compound & case & theory & remark & ¹⁷O QCC (C_Q) [MHz] \\
\hline
am-InGaZnO$_{4}$ & O atom (bonded to 1 In and 2 Ga; 3.43 Å from the defect) at an O vacancy (charge 0; the missing O was bonded to 1 In and 2 Zn; nearest metals Zn at 1.9 Å, In at 1.9 Å, Zn at 2.3 Å, Ga at 2.8 Å and Ga at 3.0 Å) & LAK on r2SCAN geometries & such values missed their lab check; a learned potential made the glass & 5.10 \\